Computed values

When the recoil ejection of MoCl from the surface of (100) surface of molybdenum, initially bare, with 2.5 chlorine atoms added per square nanometer (kick along the outward normal to the group MoCl as a whole with ligands that it shared with its neighbours, which has 9 Mo-Mo and 1 Cl-Mo bonds to the surface and whose Mo lies 2.12 Å below the highest atom, 0.79 nm² cell at 0 K) is calculated with r2SCAN molecular dynamics (remark: not checked against measurements), the estimated outward kinetic energy of the ejected MoCl after a recoil of 8.093 eV is 0.30 eV and the estimated outward kinetic energy of the ejected MoCl after a recoil of 10.81 eV is 3.08 eV.